First-principles data

When Cs2Ba(SeO3)2 in R-3m is calculated with r²SCAN shifted to the HSE06 gap, the zero-frequency electronic refractive index is 1.73, the optical permittivity ε_opt is 2.98, the index of refraction n for 589 nm light is 1.75, the optical birefringence (λ → ∞) is 0.108, the birefringence at 589 nm is 0.116 and the Vd is 41. When orthorhombic Eu₂ScNbO₇ in Imma, orthorhombic is calculated with r²SCAN shifted to the HSE06 gap, the zero-frequency electronic refractive index is 2.10, the optical permittivity ε_opt is 4.43, the index of refraction n for 589 nm light is 2.18, the optical birefringence (λ → ∞) is 0.065, the birefringence at 589 nm is 0.077 and the optical absorption edge at 1 μm⁻¹ (direct transitions only) is 2.88 eV. When cubic Cu₇PSe₆ in P2₁3, cubic is calculated with r²SCAN shifted to the HSE06 gap, the zero-frequency electronic refractive index is 3.16, the optical permittivity ε_opt is 10.0, the index of refraction n for 589 nm light is 3.66, the optical absorption edge at 1 μm⁻¹ (direct transitions only) is 1.55 eV, the calculated absorption onset energy minus bandgap is 0.61 eV and the optical absorption edge at 10 μm⁻¹ (direct transitions only) is 2.26 eV. We ran r²SCAN+rVV10 shifted to the HSE06 gap on rhombohedral RbK₂Ag₃P₂ in R3̄m, rhombohedral and found that its zero-frequency electronic refractive index is 2.71, its optical permittivity ε_opt is 7.32, its index of refraction n for 589 nm light is 3.35, its optical birefringence (λ → ∞) is 0.167, its birefringence at 589 nm is 0.563 and its optical absorption edge at 1 μm⁻¹ (direct transitions only) is 1.72 eV. We ran r²SCAN+U shifted to the HSE06 gap on triclinic Ni₂CrV₃(PO₄)₆ in P1, triclinic and found that its zero-frequency electronic refractive index is 1.98, its optical permittivity ε_opt is 3.94, its index of refraction n for 589 nm light is 1.69, its optical birefringence (λ → ∞) is 0.181, its birefringence at 589 nm is 0.253 and its optical absorption edge at 1 μm⁻¹ (direct transitions only) is 1.50 eV. We ran r²SCAN+rVV10 shifted to the HSE06 gap on triclinic BaCu₂SiSe₃S in P1, triclinic and found that its zero-frequency electronic refractive index is 2.48, its optical permittivity ε_opt is 6.17, its index of refraction n for 589 nm light is 2.67, its optical birefringence (λ → ∞) is 0.250, its birefringence at 589 nm is 0.327 and its optical absorption edge at 1 μm⁻¹ (direct transitions only) is 2.93 eV. When triclinic Cr₄OF₁₁ in P1, triclinic is calculated with r²SCAN+U shifted to the HSE06 gap, the zero-frequency electronic refractive index is 1.74, the optical permittivity ε_opt is 3.03, the index of refraction n for 589 nm light is 1.81, the optical birefringence (λ → ∞) is 0.296, the birefringence at 589 nm is 0.416 and the optical absorption edge at 1 μm⁻¹ (direct transitions only) is 2.75 eV. When NaCl-type CaTe is calculated with r²SCAN+rVV10 shifted to the HSE06 gap, the zero-frequency electronic refractive index is 2.41, the optical permittivity ε_opt is 5.83, the index of refraction n for 589 nm light is 2.58, the optical absorption edge at 1 μm⁻¹ (direct transitions only) is 3.51 eV, the calculated absorption onset energy minus bandgap is 1.22 eV and the optical absorption edge at 10 μm⁻¹ (direct transitions only) is 3.57 eV.